Calculated properties

formula & system & theory & remark & result \\
\hline
amorphous InGaZnO4 (cooled at 3 K/ps) & O atom (bonded to 2 Ga and 1 Zn; 3.16 Å from the defect) at an O vacancy (charge 0; the missing O was bonded to 2 Ga and 1 Zn; nearest metals Zn at 1.4 Å, Ga at 1.6 Å, Ga at 2.6 Å, Ga at 3.2 Å and Zn at 3.5 Å) & r2SCAN & not checked against measurements; a learned potential made the glass; with the core hole its sign may differ & ΔEB(O 1s, initial state) with respect to the pristine-film O average -0.12 eV; defect-induced initial-state shift in the O 1s binding energy of the same atom -0.14 eV \\
amorphous In-Ga-Zn oxide (In:Ga:Zn = 2:2:1) & Ga atom (bonded to 4 O at 1.81 to 1.89 Å), defect-free, quenched sample 5 & r2SCAN & such values missed their lab check; a learned potential made the glass & ⁷¹Ga quadrupolar coupling constant C_Q 7.0 MHz; electric-field-gradient (EFG) asymmetry η 0.52 \\
Si3Ge (P-4m2) doped with carbon to 7.5×10²⁰ cm⁻³ (6.25% of the germanium sites) & ordered alloy, periodic array of neutral dopants, at the undoped r2SCAN lattice, no spin-orbit coupling & HSE06 on r2SCAN geometries & this method missed its lab check & calculated energy gap change due to doping, between the band edges of host character 0.032 eV \\
gas-phase reaction SiMe3(SiH3) → SiMe2(SiH3) + Me & - & ωB97M-V//PBE0-D3(BJ) & - & bond-breaking enthalpy at 298 K 376.8 kJ mol⁻¹; ΔG (298 K, 1 bar) 325 kJ mol⁻¹; ΔG (500 K, 1 bar) 290 kJ mol⁻¹; ΔG (700 K, 1 bar) 255 kJ mol⁻¹ \\